Calculated properties

Formula & Symmetry & System & Functional & Result \\
\hline
rhombohedral F6 Fr1 Ru1 & R-3m & F_i^0, periodic cell with 24 atoms & r2SCAN & net magnetic moment of the simulation cell (spin only) 10 Bohr magnetons; largest atomic spin magnetic moment 1.840 Bohr magnetons \\
monoclinic Ag3 Au1 Ca2 S8 Si2 & P2 & - & r2SCAN & directional harmonic mean hole mass ⟨1/mh*⟩⁻¹ 0.963 m_e; median optical transition energy E_med 5.940 eV \\
monoclinic As2 Au1 In1 & C2/m & (010) face, film thickness 5.5 Å & r2SCAN & workfunction 3.90 eV \\
MoCuAl4 & P4/mmm & (101) surface, 16.9 Å film & PBEsol & workfunction 4.36 eV \\